C1 O3 Sr1 (space group R3m, rhombohedral)
functional: GGA-PBEsol
elastic-constant Debye temperature TD: 406.6 K

C1 Nb1 Si1 Zr1 (space group P-6m2, hexagonal)
functional: HISS
calculated energy gap: 0.00 eV

As1 In5 N2 P1 Sb1 (space group Cm, monoclinic)
functional: MACE-MPA-0 (machine-learned potential)
maximum phonon frequency at Γ (simulation cell): 453.6 cm^-1
enthalpy of mixing ΔH_mix from the Imm2 end members In5N2PAs2 and In5N2PSb2: 1.300 meV/atom

Ga1 In5 S3 Se3 (space group P3m1, trigonal)
functional: rVV10
ΔEf: -0.55 eV per atom

Mg2CdTe3 (space group Cc)
functional: LDA
calculated energy gap: 1.93 eV

Cu1 Ir2 Ta1 (space group I4/mmm, tetragonal), biaxial ε∥ = +1.6%, (001) plane
functional: r²SCAN
unit-cell parameter a: 4.076 Å
c-axis lattice parameter: 7.021 Å
density: 17.91 g cm⁻³
mean nearest-neighbor separation: 2.690 Å
minimum first-shell coordination distance d_min of Ir: 2.690 Å
maximum first-shell bond length around iridium: 2.882 Å

C2 La4 Si1 Sn1 Y2 (space group I4/mmm, tetragonal)
functional: HSE06
average DOS within approximately ±0.4 eV of the Fermi level: 0.420 states/eV per atom
Voigt–Reuss–Hill shear modulus: 51.62 GPa
Young's modulus (Voigt–Reuss–Hill average): 125.4 GPa
maximum phonon frequency at Γ (simulation cell): 459.9 cm^-1
Hill-averaged Poisson ratio: 0.215
vL (polycrystal): 4.970 km s⁻¹

Cd3 Mg1 S2 Se2 (space group R3m, rhombohedral)
functional: r²SCAN
εs: 8.7

Hg1 K4 Sb2 (space group R-3m, rhombohedral)
functional: AK13
remark: doubtful
mh* (harmonic average over directions): 4.640 m0

Eu1 Pt1 Si1 Sn2 (space group I4mm, tetragonal)
functional: LDA+U
volume: 22.1 Å3/atom

As1 Na1 O6 Ti2 (space group C2/m, monoclinic)
functional: HSE06
calculated minimum direct band gap: 3.259 eV

Au1 Rh1 Ta2 (space group P4/mmm, tetragonal)
functional: BEEF-vdW
average DOS within approximately ±0.4 eV of the Fermi level: 0.692 states/eV per atom
maximum phonon frequency at Γ (simulation cell): 197.5 cm^-1
enthalpy of mixing ΔH_mix from the P4/mmm end members TaRh and TaAu: -5.158 meV/atom

HfZr2GeO8 (space group P2/m)
functional: N12
volume: 11.6 Å3/atom

C2 N2 Nb1 Ta3 (space group Pmm2, orthorhombic)
functional: LDA (VWN)
calculated energy gap: 0.00 eV

Pd5 Pt1 V2 (space group I4/mmm, tetragonal)
functional: LDA
remark: not the ground state
calculated energy gap: 0.00 eV

Ge1 Sc1 Zr1 (space group P4/nmm, tetragonal)
functional: r²SCAN
volume: 20.9 Å3/atom

Ga3AlN4 (space group I-42m), -4.5% uniaxial strain along [001]
functional: GFN1-xTB (tight binding)
E(ε) − E(0): 7.943 meV/atom
stress along the uniaxial loading direction (positive for tension): -4.294 GPa

Ag1 Cd2 Sc1 (space group Fm-3m, cubic)
functional: HSE06
calculated energy gap: 0.00 eV

Au2 Pd3 Y1 (space group Cmmm, orthorhombic)
functional: MS-PBEl
calculated energy gap: 0.00 eV

PdTe2 (space group P-3m1)
functional: BEEF-vdW
remark: without LO-TO splitting
highest phonon wavenumber at q = 0 (without LO–TO splitting): 166 cm^-1

half-Heusler ErPtBi, biaxial ε∥ = +1%, (001) plane
functional: r²SCAN
maximum atom-resolved spin moment: 2.836 Bohr magnetons
E(ε) − E(0): 2.195 meV/atom
direction-averaged in-plane stress σip (positive for tension): 1.588 GPa

Br2 Cl1 Nb1 O1 (space group C2, monoclinic), under uniaxial strain of -0.8% in the [100] direction
functional: r2SCAN+D3(BJ)
volume: 25.1 Å3/atom

As2 Ga1 In1 (space group R-3m, rhombohedral)
functional: SOGGA
average DOS within approximately ±0.2 eV of the Fermi level: 0.524 states/eV per atom
⟨vF⟩: 8.124 10⁵ m/s
free-carrier plasma energy averaged over all directions: 7.784 eV
ωp (basal plane): 7.790 eV
c-axis unscreened plasma energy: 7.772 eV
orientationally averaged ρλ figure of merit: 7.915 10⁻¹⁶ Ω m²

Ge1 Pt1 Rh1 (space group F-43m, cubic)
functional: LDA
remark: without LO-TO splitting
highest phonon wavenumber at q = 0 (without LO–TO splitting): 261 cm^-1